DFT results

Task: estimate the DFT-r2SCAN result for trigonal Ho₃ScBe₄Si₄ (No. 164).
Answer: density 5.73 g/cm³, energy above competing phases 2 meV/atom and states at Fermi level 0.41 per eV per atom

Task: estimate the r2SCAN+rVV10 result for Rb3Mg3H2Br7 (Cmcm).
Answer: density 3.47 g/cm³, energy above competing phases 39 meV/atom and cohesive energy 3.05 eV/atom